DFT results

polar orthorhombic (Pca21) HfO2 with Mg on 3.12% of the cation sites and compensating vacancies on 1.56% of the O sites, (001) film at -2% biaxial strain, one quasi-random Hf31MgO63 cell, single domain, axis 1 the long one and 3 along the polarization as counted from fluorite
functional: LDA
remark: not checked against measurements
elastic constant C11: 467 GPa
elastic constant C22: 413 GPa
elastic constant C33: 437 GPa
elastic constant C23: 160 GPa
elastic constant C13: 156 GPa
elastic constant C12: 213 GPa

polar orthorhombic (Pca21) HfO2 with Ti on 6.25% of the cation sites, (001) film at +2% biaxial strain, one quasi-random Hf30Ti2O64 cell, single domain, axis 1 the long one and 3 along the polarization as counted from fluorite
functional: r2SCAN
remark: not checked against measurements
elastic constant C11: 150 GPa
elastic constant C22: 365 GPa
elastic constant C33: 362 GPa
elastic constant C23: 105 GPa
elastic constant C13: 34 GPa
elastic constant C12: 36 GPa

polar Pca2₁ phase of ZrO2 with 6.25 cat.% La and 6.25 cat.% Ta, zero external stress, one Zr28La2Ta2O64 SQS supercell, one domain, index 1 for the long axis and 3 for the polar axis, pointing along P relative to fluorite
functional: r2SCAN
remark: not checked against measurements
elastic constant C11: 313 GPa
elastic constant C22: 371 GPa
elastic constant C33: 357 GPa
elastic constant C23: 125 GPa
elastic constant C13: 95 GPa
elastic constant C12: 124 GPa

wurtzite-structure AlN containing 8.33 at.% beryllium and 8.33 at.% silicon relative to total cations, unstressed single-domain crystal, disorder represented by a single Al40Be4Si4N48 quasirandom cell
functional: PBEsol
remark: not checked against measurements
elastic constant C11: 382 GPa
elastic constant C12: 134 GPa
elastic constant C13: 106 GPa
elastic constant C33: 349 GPa
elastic constant C44: 113 GPa

polar orthorhombic (Pca21) ZrO2 with Al on 6.25% of the cation sites and compensating vacancies on 1.56% of the O sites, (001) film at -3% biaxial strain, one quasi-random Zr30Al2O63 cell, single domain, axis 1 the long one and 3 along the polarization as counted from fluorite
functional: r2SCAN
remark: not checked against measurements
elastic constant C11: 409 GPa
elastic constant C22: 400 GPa
elastic constant C33: 431 GPa
elastic constant C23: 160 GPa
elastic constant C13: 125 GPa
elastic constant C12: 195 GPa

ZrO2 (polar orthorhombic Pca2₁) doped with Sc on 6.25% of the cation sublattice and charge-balanced by vacancies on 1.56% of O sites, coherently strained (001) film, -2% biaxial, disorder represented by one Zr30Sc2O63 quasirandom cell, single ferroelectric domain, 1-axis long, 3-axis parallel to the fluorite-referenced polarization
functional: LDA
remark: not checked against measurements
elastic constant C11: 433 GPa
elastic constant C22: 394 GPa
elastic constant C33: 417 GPa
elastic constant C23: 155 GPa
elastic constant C13: 150 GPa
elastic constant C12: 211 GPa

wurtzite Al0.67Sc0.33N with B on 16.7% of the cation sites, (0001) film at -2% biaxial strain, one quasi-random Al24Sc16B8N48 cell, single domain
functional: LDA
remark: not checked against measurements
elastic constant C11: 306 GPa
elastic constant C12: 174 GPa
elastic constant C13: 139 GPa
elastic constant C33: 232 GPa
elastic constant C44: 83 GPa

wurtzite AlN with Mg on 4.17% of the cation sites and O on 4.17% of the anion sites, stress-free, one quasi-random Al46Mg2N46O2 cell, single domain
functional: HSE06
remark: not checked against measurements
elastic constant C11: 392 GPa
elastic constant C12: 139 GPa
elastic constant C13: 110 GPa
elastic constant C33: 361 GPa
elastic constant C44: 119 GPa